Simulation summary

At the PBE level, ordered Hg₀.₅Zn₀.₅Se (space group #156) shows an a of 4.220 Å, a length of lattice vector c of 6.999 Å, a crystal density of 6.522 g/cm3 and an avg. NN distance r_NN of 2.544 Å.